A Ru atom (in C12H13Ru; bonded to 8 C, and to 3 Ru of the surface) of reacted (benzene)(1,3-cyclohexadiene)ruthenium (split into C12H13Ru (on Ru) and H (on Ru)) on bare Ru(0001) (coverage 0.99 per nm²) was studied in r2SCAN on r2SCAN+rVV10 geometries (remark: other products may be lower), where its ground-state Bader charge of Ru equals 0.46 e, its Bader charge on core-ionised Ru, counting the hole's positive charge equals 0.15 e and its Bader electron gain ΔN of the adsorbate in response to core ionization (overestimates the transferred charge) equals 0.93.